| Crystal | Case | Theory | Remark | Thermodynamic charge-state transition energy (+2/+1) measured from the valence band top of 4H-SiC [eV] | Thermodynamic charge-state transition energy (+1/0) measured from the valence band top of 4H-SiC [eV] |
|---|---|---|---|---|---|
| near-interface V_O at the 4H-SiC(112̄0)/SiO₂ interface | interface 2, depth 1.7 Å into a-SiO₂, 2 silicon neighbors | r2SCAN | one site in one model; a metastable level in HSE06; the defect moves or rebonds away from this site; the same calculation in HSE06 missed its lab check | 0.70 | 0.64 |